According to r2SCAN, Ta16AlC8As7 (space group No. 187) has a shear modulus of 135 GPa and a modulus of elasticity of 337 GPa.
According to r2SCAN, the (210) surface of Zr4CoAg (space group P4/mcc) (no spin) has a γ_surf of 1.55 J/m2.